Computed values

At the transition-state theory on optB88-vdW//r2SCAN+rVV10 level, the reaction [C2H3O2]* + AlMe3 → Me* + [C2H3O2]AlMe2 (AlMe3 = trimethylaluminium) at a full inhibitor layer of acetic acid (bound by AcOH + OH* → C2H3O2* + H2O; 3.4 per nm²) on amorphous SiO2 with 4.1 OH per nm² (1.45 nm² cell, gas at 10 Pa) (remark: not checked against measurements; from a constrained structure, not a true saddle; one patch of a glass that a learned potential made; the slab has a lower form; with estimated vibrations) shows a common logarithm of the net per-site reaction rate in s⁻¹ at 150 °C, competition from other reactions ignored of -1.3, a common logarithm of the net per-site reaction rate in s⁻¹ at 250 °C, competition from other reactions ignored of -1.1 and a common logarithm of the net per-site reaction rate in s⁻¹ at 350 °C, competition from other reactions ignored of -1.1.